compound, case, theory, remark, segregation energy from the film's middle (negative if favorable) [eV per Hf]
freestanding (101)-oriented tetragonal ZrO₂ (P42/nmc) thin film with a thickness of 6 cation layers, "(hkl) on the 3.6 × 3.6 × 5.2 Å cell, no adsorbates, 1 Hf replacing Zr per 45 Å² in-plane cell, dopants in the first subsurface cation plane", one-shot HSE06 on r²SCAN+rVV10 orbitals and geometries, the same calculation in r2SCAN+rVV10 missed its lab check, -0.009